Calculated properties

(010)-oriented C12H16CuN4O4 surface (P21/c, #14), terminated by a half-occupied layer of H over H, H, H, O, CO, C, C2H3, C, N, CuC2H2N2, N, C, C2H3, C, CO, O, H, H, H, 2 H and H / r²SCAN+rVV10 / outer atoms move out from slab middle (H): 0.01 Å
(0001)-oriented Ba10(PO4)6S surface (P-3, #147), terminated by Ba over 3 O / r2SCAN meta-GGA / outer atoms move out from slab middle (Ba): -0.15 Å
(001)-oriented BaNiSi2 surface (Pmmn, #59), terminated by Ba over 2 Si / r2SCAN meta-GGA / outer atoms move out from slab middle (Ba): -0.11 Å
(0001)-oriented Ba5In2Al2IrO13Cl surface (P63/mmc, #194), terminated by a half-occupied layer of BaOCl over Al / r2SCAN meta-GGA / outer atoms move out from slab middle (Ba): -0.24 Å / outer atoms move out from slab middle (O): -0.31 Å / outer atoms move out from slab middle (Cl): 0.34 Å
(110)-oriented NiGe2 surface (Cmce, #64), terminated by Ge over Ni / r2SCAN meta-GGA / outer atoms move out from slab middle (Ge): 0.06 Å
(10-11)-oriented NiAs2O6 surface (P-31m, #162), terminated by O over O and As / r²SCAN+U / outer atoms move out from slab middle (O): -0.02 Å
(11-2)-oriented La6As3PS2 surface (C2/m, #12), terminated by La6As3PS2 over La6As3PS2 / r²SCAN+rVV10 / outer atoms move out from slab middle (La): -0.11 Å / outer atoms move out from slab middle (As): 0.05 Å / outer atoms move out from slab middle (S): -0.02 Å / outer atoms move out from slab middle (P): 0.00 Å
(010)-oriented Ca2ZrSi4O12 surface (P21/m, #11), terminated by a half-occupied layer of CaZr over 2 O / r2SCAN meta-GGA / outer atoms move out from slab middle (Ca): -1.51 Å / outer atoms move out from slab middle (Zr): -0.69 Å
(100)-oriented NH4K5Zn4Sn5S17 surface (I-4m2, #119), terminated by S over 2 K, Sn and ZnS5 / r²SCAN+rVV10 / outer atoms move out from slab middle (S): 0.08 Å
YScAl4 (F-43m), (100) surface, ending in half a plane of Sc over 2 Al / r2SCAN meta-GGA / outer atoms move out from slab middle (Sc): -0.25 Å
MnRhSb (F-43m), (100) surface, ending in half a plane of Rh over MnSb / r2SCAN meta-GGA / outer atoms move out from slab middle (Rh): -0.20 Å
LaScPt2Si2 (P-3m1), (0001) surface, ending in half a plane of La over PtSi / r2SCAN meta-GGA / outer atoms move out from slab middle (La): -0.34 Å
(210)-oriented BaCuSi surface (P213, #198), terminated by Cu over Cu and Si / r2SCAN meta-GGA / outer atoms move out from slab middle (Cu): -0.65 Å
(01-12)-oriented CoSn(BO3)2 surface (R-3, #148), terminated by a half-occupied layer of O over a half-occupied layer of B2O2, a half-occupied layer of O and CoSn / r²SCAN+U / outer atoms move out from slab middle (O): -1.83 Å
(11-20)-oriented MgScAlO4 surface (R3m, #160), terminated by MgScAlO4 over MgScAlO4 / r2SCAN meta-GGA / outer atoms move out from slab middle (Mg): 0.00 Å / outer atoms move out from slab middle (Sc): -0.23 Å / outer atoms move out from slab middle (Al): -0.20 Å
(001)-oriented Ba6Bi3O2 surface (I4/mmm, #139), terminated by Ba over Bi / r²SCAN+rVV10 / outer atoms move out from slab middle (Ba): -0.06 Å
(101)-oriented Ti4MoC4 surface (I4/m, #87), terminated by Ti over C and Ti / r2SCAN meta-GGA / outer atoms move out from slab middle (Ti): -0.16 Å
V3Ir2Pt (P4/mmm), (001) surface, ending in half a plane of Pt over V / r2SCAN meta-GGA / outer atoms move out from slab middle (Pt): -0.20 Å
AgCd2AlO4 (I-42m), (101) surface, ending in half a plane of Ag over O / r2SCAN meta-GGA / outer atoms move out from slab middle (Ag): -0.63 Å
(111)-oriented Heusler Co2NbSn surface, terminated by a half-occupied layer of Sn over Co / r2SCAN meta-GGA / outer atoms move out from slab middle (Sn): -0.10 Å
BaCu2Si (R-3m), (10-11) surface, ending in half a plane of Si over Cu / r2SCAN meta-GGA / outer atoms move out from slab middle (Si): -0.34 Å
In2Si2O7 (C2/m), (010) surface, ending in In over 2 O / r2SCAN meta-GGA / outer atoms move out from slab middle (In): -0.27 Å
Ti5Ge4 (Pnma), (001) surface, ending in half a plane of Ti over 2 Ge, Ge, Ge, 2 Ti, 2 Ti, 2 Ti, 2 Ti, Ge, Ge, 2 Ge, 2 Ti and 2 Ge / r2SCAN meta-GGA / outer atoms move out from slab middle (Ti): -0.06 Å
(10-10)-oriented ErPtSn surface (P-62m, #189), terminated by Er over Pt / r2SCAN meta-GGA / outer atoms move out from slab middle (Er): -0.21 Å